With r²SCAN, we obtain for AlIn2N3 (space group Imm2) (remark: without LO-TO splitting) a highest-frequency Γ mode without LO–TO splitting of 686 cm^-1.

Calculations on Zn2Ru4ZrGe (space group #123) with PET-OMat-S (machine-learned potential) yield a lowest optical phonon frequency at Γ (imaginary shown as negative) of 88.48 cm^-1.

With HSE06, we obtain for Ga2NiRh3 (space group #164) (sheared by +2.25% between the [0001] and [11-20] axes) a calculated band gap of 0.00 eV.

With HSE06, we obtain for CuInTe2 (space group R3m) a density of states N(E) averaged over approximately E_F ± 0.2 eV of 0.025 states/eV per atom.

Calculations on RhIrMoV (space group #47) with PBEsol (remark: without LO-TO splitting) yield a highest-frequency Γ mode without LO–TO splitting of 242 cm^-1.

With optB88-vdW, we obtain for ordered Hf0.25Zr0.75Al (space group #8) a density of states N(E) averaged over approximately E_F ± 0.2 eV of 0.722 states/eV per atom.

Calculations on Al2InNAs2 (space group #8) with LDA yield an average volume per atom of 18.8 Å3/atom.

Calculations on InLiCs2I4 (space group #10) with mBEEF (remark: doubtful: it relaxed to a cell whose proportions differ from the given one's by over 8%) yield a ΔH_f of -1.35 eV atom⁻¹.

Calculations on Ga2KF7 (space group #65) with PBEsol yield an average volume per atom of 12.3 Å3/atom.

With vdW-DF, we obtain for Au4MnHf (space group #123) (at 16 GPa) a density of states N(E) averaged over approximately E_F ± 0.2 eV of 0.426 states/eV per atom, a spin polarization near E_F of 11.49 % and a max. atomic spin moment m_s of 3.956 μB.

Calculations on Pt5S3Se5Te2 (space group P3m1) with BEEF-vdW yield a density of states N(E) averaged over approximately E_F ± 0.4 eV of 0.234 states/eV per atom.

With r²SCAN, we obtain for NbCsOBrCl3 (space group #1) (with the lattice vectors of CsVOBrCl3) (remark: without LO-TO splitting) a highest-frequency Γ mode without LO–TO splitting of 964 cm^-1.

With PBEsol, we obtain for Al5TiY4 (space group #123) a single-crystal elastic constant C13 of 65.27 GPa, a single-crystal elastic constant C33 of 86.07 GPa, a single-crystal elastic constant C44 of 70.08 GPa, a max. atomic spin moment m_s of 0.591 μB and a ν_VRH of 0.290.

Calculations on Be4KSb3 (space group #123) with MACE-MPA-0 (machine-learned potential) yield a lowest optical phonon frequency at Γ (imaginary shown as negative) of -69.99 cm^-1.

Calculations on PtRh2Ir (space group #139) with AM05 yield a ΔH_f of -0.02 eV atom⁻¹.

Calculations on AlCoMn2 (space group #216) with PBEsol+DMFT yield a maximum long-time d-shell magnetic moment in the paramagnetic phase of 3.165 μB and a maximum equal-time d-shell moment of 3.420 μB.